Computed values

compound, space group, case, theory, ground-state partial charge on hafnium from Bader analysis [e], change in Hf Bader charge relative to the perfect crystal [e]
monoclinic HfO2, P21/c, "N on O's site next to interstitial Cu, charge 0, on the O site with 4 Hf at 2.14 to 2.25 Å, atom: Hf with 6 O at 2.08 to 2.33 Å, 1 N at 2.17 Å and 1 Cu at 2.56 Å, 2.2 Å from the defect", r²SCAN, 2.57, -0.09